Computed values

According to r2SCAN, Na4BeH6 (Cc) has a r2SCAN gap without the coupling of 4.75 eV.

According to r2SCAN, Ba2InO4 (I4/mmm) has a formation energy of -2.28 eV/atom.